1. unsupported ultrathin film of rutile-phase TiO₂ (P42/mnm) consisting of 6 cation planes parallel to (110), 2×1 cell, bare, doped with 1 Ca for Ti and 1 O vacancy per 38 Å² cell, dopants in the second cation layer: LDA on r2SCAN+rVV10 geometries (remark: the same calculation in r2SCAN+rVV10 missed its lab check; includes a move of the O vacancy to the surface) E_seg(Ca) vs. slab center, negative means segregation is favored 0.184 eV per Ca
2. trigonal Al3 Ni2 [P3̄m1], vacancy-assisted Li migration, on Ni's site, paired with a vacancy of Ni, rich limits set by the pure elements or spontaneous vacancies, ignoring other compounds: PBEsol on r2SCAN geometries (remark: the same calculation in r2SCAN missed its lab check; the whole cell distorts, so it may depend on the cell's size; diffusion in real samples may be far faster) diffusion activation energy at the equilibrium vacancy concentration under Ni-rich conditions 4.49 eV, diffusion activation energy at the equilibrium vacancy concentration under Al-rich conditions 2.93 eV
3. amorphous In-Zn-O with In:Zn = 1:5, Zn atom (bonded to 4 O; 3.94 Å from the defect) at an O vacancy holding two H (charge +2; as one H on metal and a hydroxyl; the missing O was bonded to 2 In and 2 Zn; nearest metals Zn at 1.9 Å, Zn at 1.9 Å, In at 2.6 Å, In at 2.9 Å and Zn at 3.3 Å): LAK on r2SCAN geometries (remark: such values missed their lab check; a learned potential made the glass) nuclear quadrupole coupling constant C_Q of ⁶⁷Zn 23.8 MHz
4. α-cristobalite SiO₂(101) surface with 4.9 single silanol groups/nm², reaction O-GaMe2* + N2O → O-GaMe(OMe)* + N2 (oxidant's insertion; following O-H* + GaMe3 → O-GaMe2* + CH4; the grafted Ga is bonded to one O and one OH of the surface), 1.63 nm² cell: HSE06-D3(BJ)//r2SCAN+rVV10 calculated thin-slab band gap including surface states before the reaction 6.05 eV, vacuum-referenced highest occupied level of the unreacted slab -7.37 eV, lowest unoccupied eigenvalue of the slab prior to the step (E_vac = 0) -1.32 eV, calculated electronic gap of the thin slab model with its surface states in the TS structure 3.26 eV, calculated E_LUMO − E_HOMO of the thin slab after the step (surface states counted, any volatile product removed) 6.34 eV, ε_HOMO of the product slab relative to the vacuum level after removal of any volatile product -7.56 eV
5. fluorinated monoclinic HfO₂(1̄11) surface with 18.3 F atoms per nm², one impact of a neutral 35 eV Ar atom, incident along the normal, aimed at a point 0.1 Å from the highest atom, which is F, on a line that passes 0.08 Å from F 1.8 Å above the top and 0.69 Å from Hf at the top, slab at 0 K: r2SCAN (remark: not checked against measurements; one trajectory, not a mean) net energy change of the relaxed slab plus any departed species at rest, relative to the pristine slab and the free projectile 8.08 eV
6. the reaction Ru(hfac)2(CO)2(g) + 3/2 CH3OH(g) → Ru(s) + 4 CF3CHO(g) + C2H4(g) + 7/2 CO(g), hfac: hexafluoroacetylacetonate: ωB97M-V with measured sublimation enthalpies (remark: this method missed its lab check) ΔrH(298 K) 4.16 eV
7. wurtzite AlN [P6₃mc], Au_Al center, charge +1, 3 unpaired electrons: HSE06 (partly with r2SCAN force constants) + T-matrix (remark: not checked against measurements; the defect's scattering is probably a little low; a charged defect's resonance can depend on the cell's size; leaves out scattering by the defect's spin or reorientation; from a small supercell, whose images affect the defect strongly) lowest resonance frequency of phonon scattering from scattering phase shifts, sharp and broad resonances alike 2.4 THz
8. acetylacetonate ligand loss from AlH₂(acac)* on Al-terminated NiAl(100), leaving AlH₂* and acac* on the surface, acac: acetylacetonate: rev-vdW-DF2 r(Al···O) of the scissile bond in the transition structure 3.47 angstrom, magnitude of the TS imaginary frequency with the slab atoms held fixed 65 cm⁻¹, net atomic Bader charges summed over the adsorbate in the transition state -3.04 e, ZPE correction to Ea,fwd -0.04 eV
9. amorphous Si2N2O with 1.7 NH2, 3.4 OH and 3.4 NH per nm², reaction NH2* + MeOH → OMe* + NH3 (surface group's replacement), 1.18 nm² cell: r2SCAN+rVV10 (remark: not checked against measurements; a more strongly bound state lies off this path; its edge-sharing tetrahedra may be unusually reactive; one patch of a glass that a learned potential made; the gas binds more strongly elsewhere, from where a barrier would be higher) Ea (from the adsorbed state) 1.13 eV
10. O vacancy with added H near the Al₂O₃/Ga-terminated GaAs(001) interface, 0.1 Å into the amorphous Al2O3 from interface 1, the upper cation-terminated (001) face of GaAs against Al2O3: r2SCAN (remark: one site in one model; not checked against measurements) energy gain on capture of a free H atom (positive if bound) without change of the charge state -1 2.99 eV
11. initially bare Cu(111), then modified (added F: 6.1 per nm²), recoil ejection of CuF from the surface, kick along the outward normal to the group CuF as a whole with ligands that it shared with its neighbours, which has 9 Cu-Cu and 2 F-Cu bonds to the surface and whose Cu lies 1.44 Å below the highest atom, 0.66 nm² cell at 0 K, one trajectory after a recoil of 5.356 eV: r2SCAN molecular dynamics (remark: may be off, as the trajectory didn't conserve energy well) maximum attractive force on the departing CuF 1.82 eV/Å, CuF displacement along the outward normal at peak force 0.620 angstrom, polar emission angle of CuF on clearing the surface 13 degrees, lateral center-of-mass kinetic energy of CuF upon detachment from the surface 0.04 eV, KE_rot + KE_vib of CuF as it clears the surface 0.18 eV, slab kinetic energy as CuF clears the surface 0.45 eV
12. reaction MoCp2Cl2* → MoCp2Cl* + Cl* on Mo(110) precovered with 11.4 H per nm², 1.75 nm² cell: harmonic transition-state theory on optB88-vdW//rev-vdW-DF2 (remark: the same calculation in rev-vdW-DF2 missed its lab check on clean surfaces' barriers; an adsorbed state may be short-lived; may be too fast, as any rise to the separated fragments isn't counted) log₁₀ of the forward rate constant kf (s⁻¹) at 200 °C 12.5, log₁₀ of the forward rate constant kf (s⁻¹) at 300 °C 12.5, log₁₀ of the forward rate constant kf (s⁻¹) at 400 °C 12.6
13. [VO(C₅H₇O₂)(H₂O)₃]+ (solvent: water), distorted octahedral, doublet, ligand bound by 2 carbonyl O; ligand, in any protonation state: acetylacetonate: ωB97M-V/SMD//B3LYP-D4 with no outer waters lowest Wiberg bond order from V to the ligand's carbonyl O 0.47, highest Wiberg bond order from V to the ligand's carbonyl O 0.48, Wiberg bond index between vanadium and the oxo oxygen 2.08, smallest WBI between V and a coordinated water molecule 0.15, highest Wiberg bond index (WBI) between V and a coordinated water molecule 0.29
14. bare, unpassivated (1̄11) surface of the monoclinic polymorph of ZrO₂, intact adsorbed SiH2Cl2, coverage 0.75 per nm²: r2SCAN on r2SCAN+rVV10 geometries (remark: at best metastable, as a reacted form is lower) adsorbate-induced vacuum level shift relative to the adsorbate-free surface 0.55 eV
15. amorphous In₃GaZn₂O₈ with an amorphous HfO₂ overlayer, Zn atom (bonded to 5 O at 2.02 to 2.29 Å; 2.4 Å from the defect's centre; 0.6 Å into the amorphous In3GaZn2O8 from the interface) at an O vacancy with added H (charge +3; 1.1 Å into the amorphous In3GaZn2O8 from the interface) in a stack: PBEsol ΔSCF on HSE06 geometries (remark: atoms' shifts narrowly missed their lab check; one small model of the interface; includes a wider rearrangement of the stack; atoms move off their sites; the passivant doesn't stay bonded at the defect) Zn 2p core-level shift relative to the same atom in the defect-free structure 0.61 eV, Zn 2p chemical shift due to initial-state effects, relative to the same atom in the defect-free system 0.37 eV, final-state contribution to the Zn 2p core-level shift relative to the same atom without the defect 0.24 eV
16. GaAs(110) (clean surface), etch step SOCl2(g) → Cl (on 1 Ga) + SOCl (on 1 As) (SOCl2 breaking its S-Cl bond), 1.35 nm² cell: r2SCAN+rVV10 (remark: so low a frequency is only rough) TS imaginary frequency (lower bound) 38 cm⁻¹
17. cubic diamond (C), Cd_C center, charge 0, spin 1, about C3v symmetry, nucleus: C with 4 C at 1.51 to 1.55 Å, 2.28 Å from the atom with the most spin, mean of 3 alike: r2SCAN on HSE06 geometries spin density integrated over the atom's Voronoi cell 0.029 electrons
18. corundum (Al₂O₃), Moᵢ center, charge +1, spin 1/2, about Ci symmetry, nucleus: Al with 6 O at 1.80 to 2.17 Å and 1 Mo at 2.26 Å, 2.26 Å from the atom with the most spin, mean of 2 alike: PBEsol on HSE06 geometries quadrupole coupling constant CQ(²⁷Al) -10.9 MHz, spin density integrated over the atom's Voronoi cell 0.004 electrons
19. manganese substituted for nickel at the (011) twin boundary in MnP-structured NiSi, 3.01 solute atoms per nm²: LDA + Landauer transport (remark: the same calculation in r2SCAN missed its lab check on pure metals' clean boundaries; the functionals differ widely on the added resistance; what a magnetic solute adds depends strongly on the functional; the functionals differ on the solute's moment; may not be converged; its magnetic state is unsure) spin-up specific resistance 4.82 fΩ m², spin-down specific resistance 4.82 fΩ m²
20. amorphous phase of In₂O₃, reaction In-O + H2 → In-H + H-O of one molecule with one In-O bond, at one 2.05 Å bond picked for a low product, with the attacked In bonded to 5 O, and the leaving O to 3 In at angles of 100° and 141° to the bond, in the product: r2SCAN+rVV10 (remark: a learned potential made the glass; other bonds change too; reducing the cations instead may be far more favourable; the attacked bond doesn't fully break) attacked-In Bader charge 1.76 e, q_Bader(leaving O) -1.33 e, Bader charge of the molecule-derived attacking H -0.36 e, Bader charge q(H) of the transferred atom 0.64 e
21. the reaction RhO* → Rh* + O* on Rh(100): rev-vdW-DF2 (remark: this method missed its lab check) activation barrier relative to the adsorbed reactant 0.25 eV